DFT results

With AK13, we obtain for trigonal In5GaAs6 (P31m) a hole effective mass (harmonic mean over directions) of 0.145 m_e.
Calculations on trigonal ZrMo2SiC4 (P3m1) with DFT-HSE06 yield a c33 of 320.7 GPa, a c44 of 67.69 GPa, an isotropic Poisson ratio (VRH) of 0.328, an isotropic aggregate VP of 7.342 km/s, a vt (polycrystal) of 3.712 km/s and a Debye temperature derived from elastic moduli of 531.0 K.
Calculations on Cs2Sr2SbAs (P4mm) with DFT-r2SCAN yield a hole effective mass (harmonic mean over directions) of 1.183 m_e.
With DFT-PBEsol, we obtain for tetragonal Sc4IrZn3 (P4/mmm) a ρ(300 K) of 37.0 μΩ cm.